Task: estimate the r²SCAN+U result for VMnMgO4 in Imma.
Answer: magnetic moment 0.0 μB/atom

Task: estimate the r²SCAN+U result for Nb2Sn3Ni3Li4O16 in Cm.
Answer: magnetic moment 0.0 μB/atom

Q: What does DFT (r2SCAN) give for NbFe2Au7 in C2/m?
A: The magnetic moment is 0.0 μB/atom.

Q: What does DFT (r2SCAN) give for KBaFe3CoAs4 in Ccc2?
A: The magnetic moment is 0.0 μB/atom.

Q: What does DFT (r2SCAN) give for fluorite-type Ga2Pt?
A: The magnetic moment is 0.0 μB/atom.

Task: estimate the r²SCAN+rVV10 result for NbTi3P5 in R3m.
Answer: magnetic moment 0.0 μB/atom

Task: estimate the r²SCAN+U result for VSr3O5 in P4/nbm.
Answer: magnetic moment 0.0 μB/atom

Task: estimate the DFT (r2SCAN) result for CrVHfC in P4/nmm.
Answer: magnetic moment 0.0 μB/atom

Task: estimate the DFT (r2SCAN) result for IrSrO4 in Pbcm.
Answer: magnetic moment 0.0 μB/atom

Task: estimate the r²SCAN+rVV10 result for PtSnS2 in P1.
Answer: magnetic moment 0.0 μB/atom

Task: estimate the DFT (r2SCAN) result for Y5B in R-3m (remark: the magnetic order is undecided).
Answer: magnetic moment 0.4 μB/atom

Task: estimate the DFT (r2SCAN) result for In2B3 in P-3m1.
Answer: magnetic moment 0.0 μB/atom

Q: What does r²SCAN+U give for Fe2NiSiO6 in C2/m?
A: The magnetic moment is 0.1 μB/atom.

Task: estimate the DFT (r2SCAN) result for Ir6Ge in P4/mmm.
Answer: magnetic moment 0.0 μB/atom

Task: estimate the DFT (r2SCAN) result for ThCN in C2/m.
Answer: magnetic moment 0.0 μB/atom

Task: estimate the DFT (r2SCAN) result for CaAgCuCl4 in P4122.
Answer: magnetic moment 0.0 μB/atom

Q: What does r²SCAN+rVV10 give for BiAuTeSe in Cm?
A: The magnetic moment is 0.0 μB/atom.

Q: What does r²SCAN+U give for MnF2 in Fd-3m?
A: The magnetic moment is 0.0 μB/atom.

Q: What does DFT (r2SCAN) give for CsRuO6Cl in P1 (remark: the magnetic order is undecided)?
A: The magnetic moment is 0.0 μB/atom.

Task: estimate the DFT (r2SCAN) result for Al2CoMn in R-3m (remark: the magnetic order is undecided).
Answer: magnetic moment 0.4 μB/atom

Task: estimate the r²SCAN+rVV10 result for β-AgIO3.
Answer: magnetic moment 0.0 μB/atom

Q: What does DFT (r2SCAN) give for Sc2PdBaO6 in P-1?
A: The magnetic moment is 0.0 μB/atom.

Q: What does DFT (r2SCAN) give for Ag2Zn2SiO5 in Cmcm?
A: The magnetic moment is 0.0 μB/atom.

Q: What does r²SCAN+U+rVV10 give for MoWAl2O4Cl8 in C2/m?
A: The magnetic moment is 0.0 μB/atom.